DFT results

Compound	Symmetry	Case	Method	Mean outward shift of the defect site's first shell of neighbours [Å]	Largest shift of a host atom [Å]
InCo₂Sc	No. 123	neutral In antisite on the Sc site, 32 atoms/cell	r2SCAN	0.007	0.036
AlGa₃N₂Sb₂	No. 1	neutral vacancy on the N sublattice (site 2 of 4), 32 atoms/cell	r2SCAN	-0.017	0.406
Ta₂Hf₃S₂Se₈	No. 8	neutral vacancy on the Hf sublattice (site 3 of 3), 30 atoms/cell	r2SCAN+D3(BJ)	0.002	0.325
Al₂AuPtCa	No. 129	neutral Ca antisite on the Au site, 30 atoms/cell	r2SCAN	0.298	0.315
Bi₂SnLa	No. 123	neutral Bi antisite on the Sn site, 32 atoms/cell	r2SCAN	0.029	0.037
Pd6Au5In	Immm	neutral Pd vacancy (next to 7 Au, 1 In and 4 Pd), 36-atom cell	r2SCAN	-0.048	0.111
Zn₂Pd₃Ti	No. 123	neutral vacancy on the Pd sublattice (next to 4 Pd and 8 Zn), 24 atoms/cell	r2SCAN	-0.042	0.063
Cu2InSe2S	Cc	neutral S-on-Se antisite (next to 2 Cu and 2 In), 36-atom cell	r2SCAN	-0.099	0.136